DFT results

splitting of a free SiH2(OH) molecule into neutral SiH(OH) and H fragments by r2SCAN-D4//ωB97X-D3(BJ) (remark: not checked against measurements) → bond strength (BDE, 0 K) 2.60 eV
SiO2(101) surface (α-cristobalite) bearing 4.9 OH/nm² as single silanols, reaction O-Hf(NEt2)3* + H2S → O-Hf(NEt2)2(SH)* + HNEt2 (co-reactant's ligand exchange; following O-H* + Hf(NEt2)4 → O-Hf(NEt2)3* + HNEt2; the grafted Hf is bonded to one O and one OH of the surface), 1.63 nm² slab cell by r2SCAN+rVV10 (remark: not checked against measurements) → adsorption energy of the reactant before it reacts (negative values mean binding) -0.46 eV, energy change on going from the separated reactants to the separated products -0.16 eV, best-site reaction energy including product desorption, from separated reactants to separated products (best of the sites found) -0.46 eV, reaction energy ΔE, separated reactants → adsorbed products (before desorption) -0.72 eV, desorption energy of the gaseous product 0.56 eV
splitting of a free SO2Br molecule into neutral SOBr and O fragments by ωB97M-V//ωB97X-D3(BJ) (remark: not checked against measurements) → bond strength (BDE, 0 K) 3.69 eV
InGaZnO4 with an amorphous structure, O atom (bonded to 1 In and 3 Zn; 2.83 Å from the defect) at an O vacancy holding one H (charge +1; as H on metal; the missing O was bonded to 3 In; nearest metals In at 2.0 Å, In at 2.1 Å, In at 2.3 Å, Zn at 3.1 Å and In at 3.1 Å) by LAK on r2SCAN geometries (remark: such values missed their lab check; a learned potential made the glass) → ¹⁷O quadrupolar coupling constant C_Q -1.19 MHz
one Ir atom on free-standing monolayer 1T-ZrS2 with one S vacancy in the upper face by HSE06+rVV10 on r2SCAN+rVV10 geometries (remark: not checked against measurements) → ΔE‡ for downward passage through the sheet, relative to the landing site on the upper face 1.36 eV, bottom-to-top penetration barrier (Eb) from the as-landed adsorbed state 2.01 eV
the aqueous cleavage of the Si-O bond of Si(OH)3-OCH3 (a cluster model of deposited SiO2) by F⁻, 3 further explicit waters, etchant at 1 mol/L, associative path by LC-ωPBE-D3(BJ)/SMD//B3LYP-D4 (remark: this method missed its lab check) → effective activation Gibbs energy at 25 °C (maximum rise above the lowest preceding minimum, reactants included) 78.9 kJ/mol, per-bond log10 TST rate (rate in s⁻¹) for 1 M etchant at T = 25 °C -1.0
aqueous cleavage of the Si-Si bond of SiH(OH)-SiH2 in the ring SiH(OH)(SiH2)3 (a cluster model of amorphous silicon) by HF2⁻, plus 3 explicit H2O, etchant conc. 1 M, proceeding associatively by LC-ωPBE-D3(BJ)/SMD//B3LYP-D4 (remark: this method missed its lab check) → effective activation Gibbs energy at 25 °C (maximum rise above the lowest preceding minimum, reactants included) 52.1 kJ/mol, per-bond log10 TST rate (rate in s⁻¹) for 1 M etchant at T = 25 °C 3.7
Ge, Zn interstitial defect, electrically neutral, 1x10^20 defects/cc by r2SCAN + T-matrix and Boltzmann transport (remark: this method missed its lab check; sensitive to a small gap between the defect's levels) → average inverse relaxation time for phonon-defect scattering at 0.5 THz 0.052 ns⁻¹, average inverse relaxation time for phonon-defect scattering at 1 THz 1.2 ns⁻¹, average inverse relaxation time for phonon-defect scattering at 1.5 THz 41 ns⁻¹, average inverse relaxation time for phonon-defect scattering at 2 THz 79 ns⁻¹, average inverse relaxation time for phonon-defect scattering at 3 THz 45 ns⁻¹, average inverse relaxation time for phonon-defect scattering at 4 THz 81 ns⁻¹
wurtzite Al0.75Sc0.25N with La on 16.7% of the cation sites, stress-free, one quasi-random Al28Sc12La8N48 cell by r2SCAN+rVV10 → effective number of nearest neighbors of N 3.4, mean bond length at N sites 1.971 Å
HfF4 surface with (100) orientation, reaction Hf(hfac)3* + F* + Hhfac(g) → Hf(hfac)4* + HF(g) at a top Hf atom (originally bonded to 6 F), lateral cell area of 1.52 nm² by rev-vdW-DF2//r2SCAN+rVV10 (remark: not checked against measurements; a state may be metastable; crowded by its periodic images) → ligand-uptake reaction energy 1.03 eV
dissociation of adsorbed SiH2CH3 into SiHCH3* and H* on Si-terminated TaSi2(10-12) by optB88-vdW//rev-vdW-DF2 (remark: the same calculation in rev-vdW-DF2 missed its lab check; further bonds break past the saddle) → ETS − EIS, with the adsorbed reactant as initial state 0.08 eV
formation of CH3COOH and Ge(OH)3(OSnH3) from CH3C(O)OOH and Ge(OH)3(SnH3) in aqueous solution, undissociated species, c = 1 mol/L, pure H2O as implicit solvent only by r2SCAN-D4/SMD//B3LYP-D4 (remark: checked against only a few measurements) → reaction free energy at 25 °C -344.4 kJ/mol
4H-SiC (P6_3mc, hexagonal), complex formed by a Si-site vacancy and a B-for-Si substitution, at two h-type Si lattice sites, spin moment 1 μB in the 0 charge state and 0 μB in the -1 charge state by HSE06 (remark: the same atoms are lower as another defect; may be a broken-symmetry spin state; the spin is unsure) → (0/−) level relative to the valence band maximum 1.03 eV, (0/−) level's depth below the conduction band minimum 2.11 eV
a single Au adatom on bare GaN(10-10), unreacted with the surface by r2SCAN+rVV10 (remark: this method missed its lab check) → −E_ads, relative to the free atom (positive for stable adsorption) 2.30 eV
GaAs, As-on-Ga antisite, charge +1, spin 1/2, about Td symmetry, nucleus: Ga with 4 As at 2.45 to 2.46 Å, 4.7 Å from the atom with the most spin, mean of 6 alike by HSE06 (remark: the isotropic part lacks core polarization) → smallest-magnitude principal value of the ⁶⁹Ga hyperfine tensor 1.72 MHz, ⁶⁹Ga principal hyperfine coupling constant (second largest in magnitude) 1.73 MHz, largest-magnitude principal value of the ⁶⁹Ga hyperfine tensor 2.00 MHz
gaseous SiMe3(NHSiMe3), name: hexamethyldisilazane (HMDS) by ωB97X-D3(BJ) → Hirshfeld partial charge on the central silicon atom 0.42 e, Hirshfeld charge per methyl ligand -0.10 e, Hirshfeld charge on the trimethylsilylamido ligand -0.14 e